compound; case; method; remark; result
reduced-density amorphous InGaZnO4 (ρ = 4.75 g cm⁻³); "O atom (bonded to 2 In, 1 Ga and 1 Zn; 3.25 Å from the defect) at an O vacancy (charge +2; the missing O was bonded to 2 In and 1 Ga; nearest metals Ga at 2.0 Å, In at 2.4 Å, Zn at 2.8 Å, Ga at 2.8 Å and In at 2.8 Å)"; DFT (r2SCAN); "such values missed their lab check; a learned potential made the glass; includes a lasting rearrangement of the glass"; "oxygen-17 quadrupolar coupling C_Q 4.48 MHz; quadrupolar asymmetry 0.34"
Ga-Zn-O in the amorphous phase (Ga:Zn at. ratio 5:1); "O atom (bonded to 3 Ga; 3.96 Å from the defect) at an O vacancy (charge 0; the missing O was bonded to 2 Ga and 2 Zn; nearest metals Zn at 1.6 Å, Ga at 1.6 Å, Zn at 2.2 Å, Ga at 2.3 Å and Ga at 3.2 Å)"; DFT (r2SCAN); "such values missed their lab check; a learned potential made the glass"; "oxygen-17 quadrupolar coupling C_Q 5.78 MHz; quadrupolar asymmetry 0.82"
amorphous In-Ga-Zn-O (In:Ga:Zn = 1:3:2); "O atom (bonded to 1 Ga and 3 Zn; 1.96 Å from the defect) at an O vacancy holding one H (charge -1; as H on metal; the missing O was bonded to 1 In, 1 Ga and 2 Zn; nearest metals Ga at 1.5 Å, Zn at 1.9 Å, Zn at 2.6 Å, In at 2.7 Å and Ga at 3.6 Å)"; DFT (r2SCAN); "such values missed their lab check; a learned potential made the glass; it may ionize in a larger cell; metals trap two of the electrons, and in HSE06 such forms are almost never as stable as charge +1"; "oxygen-17 quadrupolar coupling C_Q 3.23 MHz; quadrupolar asymmetry 0.35"
amorphous In-Ga-Zn-O (In:Ga:Zn = 1:4:1); "O atom (bonded to 1 In and 2 Ga; 2.71 Å from the defect) at interstitial H (charge -1; as H on metal; nearest metals Ga at 1.6 Å, Zn at 2.5 Å, Ga at 2.7 Å, In at 2.9 Å and In at 3.3 Å)"; LAK on r²SCAN geometries; "such values missed their lab check; a learned potential made the glass; usually not the lowest form at this charge"; oxygen-17 quadrupolar coupling C_Q 5.49 MHz